DFT results

W native oxide, modeled as a-WO3 with 4.1 OH/nm², reaction O-H* + HfCl4 → O-HfCl3* + HCl, A = 1.46 nm² per cell
functional: r²SCAN+rVV10
remark: this method missed its lab check on barriers; one patch of a glass that a learned potential made
transition-state energy relative to the adsorbed state: 0.46 eV
ETS relative to the separated reactants: -0.82 eV

excess hydrogen atom in a-Ta4N5, averaged over supercells, no ZPE correction
functional: RPBE on rescaled r²SCAN geometries
remark: not checked against measurements; for H in metallic glasses such barriers are mostly above the measured ones; a learned potential made the glass
permeability activation energy EΦ per atom referenced to H2(g): 1.53 eV
energy barrier to diffusion E_diff: 1.67 eV